Simulation summary

DFT (r2SCAN) gives ScMgRhIr [F-43m, cubic] a colour CIELAB (L*) of 79, a colour CIELAB (a*) of -1, a colour CIELAB (b*) of 13 and a colour CIELAB (C*) of 13.
DFT (r2SCAN) gives ordered Hf₀.₅Zr₀.₅Sb₀.₅As₀.₅ [P6₃mc, hexagonal] a colour CIELAB (L*) of 73, a colour CIELAB (a*) of 0.00, a colour CIELAB (b*) of 0.00 and a colour CIELAB (C*) of 0.00.
DFT (r2SCAN) gives CaAg10Zn2 [Fmmm] a colour CIELAB (L*) of 94, a colour CIELAB (a*) of 0.00, a colour CIELAB (b*) of 3 and a colour CIELAB (C*) of 3.
DFT (r2SCAN) predicts that Y2Ni4IrAs3 [P-4m2] has a colour CIELAB (L*) of 76, a colour CIELAB (a*) of 0.00, a colour CIELAB (b*) of 3 and a colour CIELAB (C*) of 3.
DFT (r2SCAN) gives Ca₂MgZn₄Si₃ [P-4m2, tetragonal] a colour CIELAB (L*) of 76, a colour CIELAB (a*) of 0.00, a colour CIELAB (b*) of -3 and a colour CIELAB (C*) of 3.
DFT (r2SCAN) predicts that Zr₆PdSn₂ [P-62m, hexagonal] has a colour CIELAB (L*) of 77, a colour CIELAB (a*) of -1, a colour CIELAB (b*) of 6 and a colour CIELAB (C*) of 6.
DFT (r2SCAN) gives Sr₄SnBi [P4/mmm, tetragonal] a colour CIELAB (L*) of 64, a colour CIELAB (a*) of 1, a colour CIELAB (b*) of -7 and a colour CIELAB (C*) of 7.
r2SCAN+rVV10 gives Cu₂SnTe₃ [Imm2, orthorhombic] a colour CIELAB (L*) of 65, a colour CIELAB (a*) of -3, a colour CIELAB (b*) of -5 and a colour CIELAB (C*) of 6.
DFT (r2SCAN) predicts that Ti₆MnRu₅ [Immm, orthorhombic] has a colour CIELAB (L*) of 83, a colour CIELAB (a*) of -3, a colour CIELAB (b*) of 1 and a colour CIELAB (C*) of 3.
DFT (r2SCAN) gives Zr₃AgO [Pm-3m, cubic] a colour CIELAB (L*) of 79, a colour CIELAB (a*) of -1, a colour CIELAB (b*) of -1 and a colour CIELAB (C*) of 1.
DFT (r2SCAN) gives Sr₃Rh₄Zn₄ [I-43m, cubic] a colour CIELAB (L*) of 80, a colour CIELAB (a*) of 3, a colour CIELAB (b*) of 4 and a colour CIELAB (C*) of 5.
DFT (r2SCAN) predicts that Cu₃Sn [P6₃/mmc, hexagonal] has a colour CIELAB (L*) of 84, a colour CIELAB (a*) of -2, a colour CIELAB (b*) of 1 and a colour CIELAB (C*) of 3.